formula	symmetry	system	method	remark	result
SnGeSe2	C2/m	-1% uniaxial strain along [0001]	r²SCAN	-	maximum distance from Sn to its first-shell neighbors 2.974 angstrom; average strain perpendicular to the loading direction 0.325 %
MoFeIr2	P4/mmm	-	HSE06	-	calculated energy band gap 0.00 eV
antiperovskite tetracobalt nitride	-	-	MS-PBEl	-	magnetic moment per atom 1.27 μ_B/atom
Pd6Mn5Fe	C2/m	-	PBEsol	not the ground state	calculated density 9.434 g/cm^3; average distance from each atom to its closest neighbor 2.623 angstrom; cell length a 8.935 angstrom; lattice constant b 5.680 angstrom; lattice parameter c 7.805 angstrom; conventional-cell β 120.6 degrees
Sc2W2BC2	P1	-	r²SCAN	-	cell length a 5.757 angstrom; lattice constant b 6.380 angstrom; lattice parameter c 6.391 angstrom; calculated density 8.741 g/cm^3; average distance from each atom to its closest neighbor 2.147 angstrom; smallest first-neighbour distance of carbon 2.032 angstrom
SrZrSb	I4/mmm	(001) biaxial strain, ε = +2.4%	MACE-MPA-0 (machine-learned potential)	-	energy difference ΔE with respect to the unstrained lattice 9.404 meV per atom; average in-plane normal stress (+ tensile, − compressive) 2.068 GPa
MgCdCu3Sn	P63mc	-	PBEsol	-	electronic density of states near the Fermi level (within about 0.4 eV) 0.227 states/eV per atom
FePt2Ni	P4/mmm	+1% uniaxial strain along [100], other dimensions held	PBEsol	-	magnetic moment per atom 1.17 μ_B/atom
Co5Al6	Immm	-	LDA	-	electronic density of states near the Fermi level (within about 0.4 eV) 0.468 states/eV per atom
Fe5Ni4Si3	Imm2	50% unlike-species pairs, Imm2 ordering	SevenNet-0 (machine-learned potential)	-	mean atomic volume 10.9 Å3/atom
K5AgO2Te	P4/mmm	-	r²SCAN	-	ΔEf -1.15 eV/atom
MoF6	R-3	-	HSE06+D3(BJ)	-	calculated energy band gap 6.17 eV